DFT results

oxygen vacancy with incorporated chlorine near the interface of amorphous SiO2 on amorphous InGaZnO4, model 2, at a depth of 1.3 Å in amorphous InGaZnO4 from interface 2 by HISS (remark: one site in one model; a lower structure may be missing; not checked against measurements) → Eb(Cl) at EF = EV of a-InGaZnO4 (vs. free Cl atom, Eb > 0 means bound) 0.05 eV, energy required to remove the Cl atom to a free atom, with the Fermi level at midgap of amorphous InGaZnO4 1.83 eV